Simulation summary

formula  space group  theory  result
zirconium oxydifluoride (ZrOF2)  Pnna, orthorhombic  r2SCAN  shortest Zr–O bond length 1.94 Å; shortest Zr–F bond length 2.08 Å
WMnB  Pmma, orthorhombic  r2SCAN  closest B–B contact distance 1.90 Å; shortest Mn–B bond length 2.15 Å; shortest W–B bond length 2.34 Å
U6Mn  I4/mcm, tetragonal  r2SCAN  closest U–U contact distance 2.60 Å; closest Mn–Mn contact distance 2.67 Å
Na4Y3MnS8  R-3m, rhombohedral  r2SCAN  shortest Mn–S bond length 2.58 Å; shortest Y–S bond length 2.72 Å; shortest Na–S bond length 2.86 Å
Ba4Sr3Ca2  C2/m, monoclinic  r2SCAN  closest Ca–Ca contact distance 3.95 Å; shortest Sr–Ca bond length 4.12 Å; closest Ba–Ba contact distance 4.13 Å; closest Sr–Sr contact distance 4.13 Å; shortest Ba–Ca bond length 4.15 Å
Sc2ZrRh4Zn  R-3m, rhombohedral  r2SCAN  shortest Sc–Rh bond length 2.63 Å; shortest Zr–Rh bond length 2.70 Å; shortest Rh–Zn bond length 2.75 Å
LiYbAs  Pnma, orthorhombic  r2SCAN  shortest Li–As bond length 2.60 Å; shortest Yb–As bond length 2.95 Å
C8H6O6Pb  P-1, triclinic  r2SCAN+rVV10  shortest H–O bond length 0.98 Å; shortest H–C bond length 1.08 Å; shortest C–O bond length 1.25 Å; closest C–C contact distance 1.39 Å; shortest Pb–O bond length 2.45 Å